Simulation summary

Within r2SCAN+rVV10, the etch step (*Ge)GeF3 + HF(g) → *GeH + GeF4(g) (HF breaking the last Ge-Ge back bond) on H/Ge(111) at a coverage of one H on every top-layer Ge atom (1.25 nm² cell) is found to have a r(Ge–H) (newly formed bond, product) of 1.54 angstrom.